Computed values

DFT-r2SCAN gives a H–Sc defect pair (H_i–Sc_Hf) in HfZrO4 (hafnium zirconate) (space group Pc, no. 7) (ordered alloy, lowest-energy configuration for each charge state) (remark: not checked against measurements) a transition level (0/2-) above E_v of 3.40 eV, a rate of change with pressure of E_T − E_V for the (0/-2) level of 8 meV/GPa and a pressure coefficient of the (0/-2) transition level relative to the conduction band, as depth below the CBM of 5 meV/GPa.

DFT-HSE06 gives As_S defect in a free-standing 1T-PtS2 monolayer (remark: a charge is only barely stable; such values missed their lab check) a donor level (+/0) above E_v of 0.11 eV, a donor level (+/0) below E_c of 2.58 eV and a Fermi-level position of the +1/0 charge-state transition, with the vacuum level as zero of -6.91 eV.

DFT-HSE06 gives a Mg–Fe defect pair (Mg_Ga–Fe_Ga) in GaN (gallium(III) nitride) (lowest-energy structure taken separately for each charge) (remark: not checked against measurements) an acceptor level (0/-) above E_v of 0.59 eV, a rate of change with pressure of E_T − E_V for the (0/-1) level of 7 meV/GPa and a pressure coefficient of the (0/-1) transition level relative to the conduction band, as depth below the CBM of 31 meV/GPa.

DFT-HSE06 gives Rh incorporated on the Mo sublattice (Rh_Mo) in 3R-molybdenum(IV) sulfide (space group R3m, no. 160) (remark: less sure for a partly filled d or f shell) a donor level (+/0) above E_v of 0.29 eV, a donor level (+/0) below E_c of 1.01 eV, an acceptor level (0/-) above E_v of 0.60 eV and an acceptor level (0/-) below E_c of 0.70 eV.

rev-vdW-DF2 gives the in-layer Si interstitial in free-standing WSi2N4 monolayer (remark: such values missed their lab check) a double donor level (2+/+) above E_v of -0.57 eV, a double donor level (2+/+) below E_c of 2.65 eV and a Fermi-level position of the +2/+1 charge-state transition, with the vacuum level as zero of -5.91 eV.

DFT-HSE06 predicts that Mg incorporated on the Sn sublattice (Mg_Sn) in Zn2SnO4 (dizinc stannate) (space group P4122, no. 91) (remark: the host's gap may be too narrow) has a transition level (0/2-) above E_v of 1.60 eV and a transition level (0/2-) below E_c of 1.72 eV.

r2SCAN with HSE06 band edges gives Re incorporated on the Nb sublattice (Re_Nb) in rhombohedral LN (space group R3c, no. 161) (remark: spin-orbit coupling matters here, and is left out; less sure for a partly filled d or f shell; a charge may not be stable; the host's gap is unsure) a double donor level (2+/+) above E_v of 3.04 eV, a double donor level (2+/+) below E_c of 1.99 eV, a donor level (+/0) above E_v of 3.27 eV, a donor level (+/0) below E_c of 1.76 eV, an acceptor level (0/-) above E_v of 3.46 eV and an acceptor level (0/-) below E_c of 1.58 eV.

DFT-HSE06 gives a vacancy–Hf defect pair (Va_N–Hf_Al) in AlN (aluminium nitride) (total magnetization (μB): 1 for q = +1, 2 for q = 0) a donor level (+/0) above E_v of 3.35 eV and a donor level (+/0) below E_c of 2.25 eV.

HISS gives Be incorporated on the Al sublattice (Be_Al) in alpha-aluminium oxide (space group R-3c, no. 167) (total magnetization (μB): 1 for q = 0, 0 for q = -1) (remark: this method missed its lab check) an acceptor level (0/-) above E_v of 1.71 eV and an acceptor level (0/-) below E_c of 7.74 eV.

DD-RSH-CAM + a hydrogenic model with r2SCAN's band mass predicts that Al on Pb's site in galena (PbS) (space group Fm-3m) (remark: spin-orbit coupling matters here, and is left out; this method missed its lab check) has a donor level (+/0) above E_v of 0.59 eV and a donor level (+/0) below E_c of 0.00 eV.

DD-r2SCAN gives Ni on B's site in cubic BAs (space group F-43m) (in its lowest form at each charge) (remark: not checked against measurements) a double acceptor level (-/2-) above E_v of 1.67 eV, a rate of change with pressure of E_T − E_V for the (-1/-2) level of -3 meV/GPa and a pressure coefficient of the (-1/-2) transition level relative to the conduction band, as depth below the CBM of -3 meV/GPa.

DFT-HSE06 predicts that a vacancy–Ga defect pair (Va_Mg–Ga_Mg) in MgO (magnesia) (lowest-energy structure taken separately for each charge) (remark: not checked against measurements) has a donor level (+/0) above E_v of 0.41 eV, a rate of change with pressure of E_T − E_V for the (+1/0) level of -6 meV/GPa and a pressure coefficient of the (+1/0) transition level relative to the conduction band, as depth below the CBM of 71 meV/GPa.

DD-RSH-CAM predicts that a Mg interstitial defect (Mg_i) in orthorhombic antimony(III) selenide (space group Pnma, no. 62) (remark: a lower state may be missing; the guest may have taken a host atom's site; this method missed its lab check) has a transition level (2+/0) above E_v of 1.01 eV and a transition level (2+/0) below E_c of 0.37 eV.

HSE06 on r2SCAN geometries predicts that beryllium interstitial in methylated silica glass (SiCOH) with two methyls per three silicon atoms (average of the lowest-energy sites of the cells) (remark: not checked against measurements; the glass is a bond-switching model) has a transition level (2+/0) above E_v of 3.44 eV.

r2SCAN+rVV10 on r2SCAN geometries gives interstitial Zn in a-Si:H with 10 at.% H (average of the lowest-energy sites of the cells) (remark: not checked against measurements; a learned potential made the glass; charge or spin leaves the guest in some cells; a charge between them is left out, as it didn't stay on the guest) a transition level (2+/0) above E_v of 0.13 eV.

DFT-HSE06 gives a Zn–Cl defect pair (Zn_Ga–Cl_O) in beta-gallia (space group C2/m, no. 12) (lowest-energy structure taken separately for each charge) (remark: not checked against measurements) a donor level (+/0) above E_v of 0.54 eV, a rate of change with pressure of E_T − E_V for the (+1/0) level of -14 meV/GPa and a pressure coefficient of the (+1/0) transition level relative to the conduction band, as depth below the CBM of 60 meV/GPa.